First-principles data

At the HSE06 on r2SCAN geometries level, a Ga atom (bonded to 4 O; 3.37 Å from the defect) at an O vacancy (charge +2; the missing O was bonded to 3 Ga; nearest metals Ga at 2.0 Å, Ga at 2.1 Å, Ga at 2.7 Å, Ga at 2.7 Å and Zn at 3.2 Å) in amorphous Ga-Zn mixed oxide with a molar Ga-to-Zn ratio of 5:1 (remark: such values missed their lab check; a learned potential made the glass) shows a ⁷¹Ga QCC (C_Q) of 17.5 MHz.

According to HSE06 on r2SCAN geometries, a Ga atom (bonded to 4 O; 3.17 Å from the defect) at interstitial H (charge -1; as H on metal; nearest metals Ga at 1.7 Å, Ga at 1.9 Å, Ga at 2.8 Å, Ga at 3.2 Å and Ga at 3.3 Å) in amorphous Ga$_{2}$O$_{3}$ (remark: such values missed their lab check; a learned potential made the glass; usually not the lowest form at this charge) has a ⁷¹Ga QCC (C_Q) of 20.6 MHz.

At the LAK on r2SCAN geometries level, a Ga atom (bonded to 4 O; to 5 O without the defect; 2.37 Å from the defect) at an O vacancy (charge 0; the missing O was bonded to 3 Ga; nearest metals Ga at 1.9 Å, Ga at 2.2 Å, Ga at 2.4 Å, Ga at 2.6 Å and Ga at 3.9 Å) in amorphous In-Ga mixed oxide with a molar In-to-Ga ratio of 1:5 (remark: such values missed their lab check; a learned potential made the glass) shows a ⁷¹Ga QCC (C_Q) of 27.0 MHz.